Computed values

| crystal | case | theory | effective CN of Hf | average bond length of Hf [Å] | effective CN of Zr | average bond length of Zr [Å] | effective CN of O | average bond length of O [Å] |
|---|---|---|---|---|---|---|---|---|
| polar orthorhombic (Pca21) Hf₀.₅Zr₀.₅O₂ | film orientation (111), -1% biaxial strain, Hf₁₆Zr₁₆O₆₄ simulation cell, one quasi-random structure | r²SCAN+rVV10 | 6.8 | 2.126 | 6.8 | 2.139 | 3.4 | 2.131 |